First-principles data

BaBiSb (space group P2₁/m) by r2SCAN+rVV10 -> photon-energy span of the hyperbolic band 0.00 eV, CIELAB chroma C*ab 2, perceptual lightness L* 75, CIELAB red–green component -2, b* value 1, fraction of incident solar radiation absorbed by a flat surface 53 %